Cd2Rb2F4BrCl (I4mm); PBEsol (remark: doubtful); directional harmonic mean hole mass ⟨1/m_h*⟩⁻¹ 2.987 mₑ
Al2GaP2Sb (I-4m2); MS2 (remark: doubtful); directional harmonic mean hole mass ⟨1/m_h*⟩⁻¹ 0.271 mₑ
TaAlBa2O6 (Fm-3m); LMBJ (remark: doubtful); directional harmonic mean hole mass ⟨1/m_h*⟩⁻¹ 1.415 mₑ
Cd3MgS2Te2 (Fmm2); rMGGAC; directional harmonic mean hole mass ⟨1/m_h*⟩⁻¹ 0.442 mₑ